DFT (PBEsol) predicts that tetragonal zirconium trialuminide(100) surface (film 6.0 angstroms in thickness) has a mean distance to the nearest neighbour of 2.821 Å, a distance between the film's outermost nuclei of 4.196 Å and a shortest distance between two atoms of 2.788 Å.
DFT (PBE) predicts that the (110) surface of bcc Fe (Im-3m) (11.9 Å film) has a density of states within about 0.2 eV of the Fermi level of 1.051 states/eV per atom, a spin polarisation near the Fermi level of 24.04 % and a largest spin moment on one atom of 2.499 μB.
DFT (PBE) gives Ga<sub>5</sub>As<sub>4</sub>Sb(100) surface (Imm2, no. 44) (film 4.1 angstroms in thickness) an electron affinity of 3.6 eV.
r2SCAN+rVV10 predicts that an atomically thin sheet of W<sub>2</sub>CrMoO<sub>12</sub> (Cm, no. 8) (2-layer stack) (remark: doubtful) has a cleavage energy of 0.5 J/m².
SevenNet-l3i5 (machine-learned potential) predicts that the (110) surface of TiVMnFe (P4mm) (4.1 Å film) has a surface energy of 2.2 J/m².
DFT (PBEsol) predicts that SiC2O6 (C222) (remark: doubtful) has a hole mass (harmonic mean over directions) of 2.366 m_e.
DFT (PBEsol) predicts that the (11-20) surface of Ti2CN (R-3m) (6.0 Å film) has a surface energy of 3.5 J/m².
DFT (PBE) gives a (100) slab of Sr<sub>2</sub>MgWO<sub>6</sub> (strontium magnesium tungstate) (I4/m, no. 87) (film 8.3 angstroms in thickness) an ionization potential of 5.4 eV.
DFT (r2SCAN) predicts that Sb substituting for Si (next to 4 Sn) in Si2SnGe (Pmm2) (1 in 12) (remark: doubtful) has a substitution energy of 0.6 eV.
PET-OMat-S (machine-learned potential) predicts that Zr<sub>6</sub>GaTe<sub>2</sub> (P-62m, no. 189) has a volume of 22 Å³ per atom.
DFT (PBE) predicts that NaBiSSe(11-20) surface (R3m, no. 160) (film 6.2 angstroms in thickness) has an ionization potential of 4.7 eV.
rev-vdW-DF2 gives a sheet of GeBi2Te4 (R3m) (2 layers) (remark: doubtful) a work function of 4.5 eV.